| crystal | symmetry | case | functional | remark | result |
|---|---|---|---|---|---|
| rhombohedral BiBaO$_3$ | - | selenium dopant on a bismuth site (site 2 of 2), 1/6 substitution | MS0 | doubtful: it includes the strain energy of another functional's geometry | ΔE$_{sub}$ 0.76 eV |
| Ni$_4$Ti | No. 87 | - | HSE06 | doubtful: it includes the strain energy of another functional's geometry | formation energy per atom -0.17 eV atom⁻¹ |
| Mo$_2$W$_3$Nb | No. 74 | - | rev-vdW-DF2 | - | density of states within about 0.4 eV of the Fermi energy 0.484 states/eV per atom |
| CuNiYMg | No. 216 | - | r2SCAN | - | density of states within about 0.4 eV of the Fermi energy 0.645 states/eV per atom |
| ordered Hf$_{0.5}$Zr$_{0.5}$PdCuAl | No. 115 | neutral antisite aluminum on the copper sublattice, 32-atom supercell | r2SCAN | - | density of states within about 0.4 eV of the Fermi energy 0.306 states/eV per atom |
| ordered In$_{0.6}$Al$_{0.4}$N | No. 44 | neutral native indium interstitial, supercell size: 30 atoms, reference: pure elements | PBEsol | - | E$_f$ 7.15 eV |
| SiAs | - | sheet | r2SCAN | - | ionisation energy 5.73 eV |
| (11-20)-oriented ZnCuPt$_2$ surface | No. 166 | film thickness 4.1 Å | r2SCAN | - | specific surface energy 1.85 J m-2 |
| CaAlB3O7 | Cmme | neutral Al vacancy, 48-atom cell | PBEsol | - | net spin magnetisation per cell 3 μB; maximum site-projected spin moment 0.496 μB |
| Co3Ni2ZnSi9 | C2 | middle pair | HSE06 | - | density of states within about 0.4 eV of the Fermi energy 0.257 states/eV per atom |
| chalcopyrite CdSiAs$_2$ | No. 122 | strontium dopant on a cadmium site, 1/8 substitution | r2SCAN | - | ΔE$_{sub}$ -0.69 eV |
| (110)-oriented CuBO$_2$ surface | No. 122 | film thickness 12.2 Å | HSE06 | - | theoretical direct band gap 3.066 eV |